Na₃PbTi₂C₆N₁₂ [P-31m]
functional: DFT-r2SCAN
remark: the magnetic order is undecided
total magnetic moment per atom: 0.0 μB/atom

GaInMn₃As₄ [P3m1]
functional: r2SCAN+rVV10
total magnetic moment per atom: 0.0 μB/atom

Bi₂PdMn₂ [F-43m]
functional: r2SCAN+rVV10
total magnetic moment per atom: 1.7 μB/atom

HfCO4 [I41/amd]
functional: r2SCAN+rVV10
total magnetic moment per atom: 0.0 μB/atom